Computed values

Calculations on phosphorus at the zinc position in ordered Mg<sub>0.125</sub>Zn<sub>0.875</sub>Se in F-43m (an ordered alloy, on the 24g site with 4 Se neighbours at a mean 2.46 Å) with r2SCAN meta-GGA yield a unpaired electrons (charge +3) of 0.0, a unpaired electrons (charge +2) of 1, a unpaired electrons (charge +1) of 0.0, a unpaired electrons (charge 0) of 1, a unpaired electrons (charge -1) of 0.0 and a local moment on the P atom (charge +2, in its PAW sphere) of 0.13 μB.
Calculations on a complex of a silicon vacancy defect and germanium at the silicon position in 4H-SiC (on the hexagonal site of Si and the hexagonal site of Si, net spin 3 μB at charge -1 and 2 μB at charge -2, in a metastable form at charge -2) with HISS (remark: the spin is unsure; the pair isn't bound at some charges; from an extrapolated curve; such barriers missed their lab check, and real ones can be far lower) yield a classical capture barrier from the configuration-coordinate curves (electron capture at charge -1) of 0.10 eV.
Calculations on the etch step (*N)2(*NH)SiF + HF(g) → (*N)(*NH)SiF2 + *NH (HF breaking the Si-N back bond (to *N), with a neighbouring group of the surface as the proton's relay) on amorphous Si3N4 with 4.3 NH2 and 4.3 NH per nm² (at the Si that starts bonded to F at 1.61, N at 1.70, N at 1.78 and N at 1.82 Å, whose 1.82 Å bond breaks, 1.16 nm² cell) with RPBE//r2SCAN+rVV10 (remark: not checked against measurements; its edge-sharing tetrahedra may be unusually reactive; one patch of a glass that a learned potential made; one site of one small amorphous model; the surface is metastable, as it has a lower form) yield a reaction energy (from the separated reactants to the product) of -1.68 eV.
With binary-encounter-Bethe (BEB) theory on G0W0 levels//ωB97X-D3(BJ), we obtain for gaseous V(OiPr)2 (name: diisopropoxovanadium) (remark: not checked against measurements) a total electron-impact ionization cross section at 8 eV of 0.0592 Å², a total electron-impact ionization cross section at 10 eV of 0.389 Å², a total electron-impact ionization cross section at 12 eV of 1.32 Å², a total electron-impact ionization cross section at 15 eV of 3.75 Å², a total electron-impact ionization cross section at 20 eV of 9.30 Å² and a total electron-impact ionization cross section at 30 eV of 17.3 Å².
Calculations on Be-doped SiGe (F-43m, 6.25% of Ge sites substituted, 1.5×10²¹ cm⁻³) (ordered alloy, periodic array of neutral dopants, at the undoped r2SCAN lattice, no spin-orbit coupling) with HSE06 on r2SCAN geometries (remark: not checked against measurements) yield a Fermi level below the valence band edge (undoped host with as many holes in rigid bands) of 0.672 eV and a density of states at the Fermi level (undoped host with as many holes in rigid bands) of 7.6e+21 per eV per cm³.
Calculations on silicon at the phosphorus position in ordered In<sub>0.5</sub>Al<sub>0.5</sub>P in P-4m2 (with the pure elements as reservoirs) with r2SCAN with HSE06 band edges (remark: not checked against measurements) yield a formation energy with Fermi level in mid gap of 1.97 eV and a most stable charge with Fermi level in mid gap of -1 e.
Calculations on sp²-bonded a-BN with one extra Rh atom (mean over cells' lowest sites) with r2SCAN+rVV10 on r2SCAN geometries (remark: not checked against measurements; the glass is a bond-switching model; the guest binds to a flaw of the glass in some cells) yield a transition level above valence band (+1/0) of 0.71 eV and a transition level above valence band (0/-1) of 1.45 eV.
With rev-vdW-DF2 with HSE06 band edges, we obtain for N on Se's site in Ge4Se3S in P-1 (an ordered alloy, on the 2i site with 3 Ge neighbours at a mean 2.56 Å, with the pure elements as reservoirs) (remark: not checked against measurements) a formation energy with Fermi level in mid gap of 1.43 eV and a most stable charge with Fermi level in mid gap of -1 e.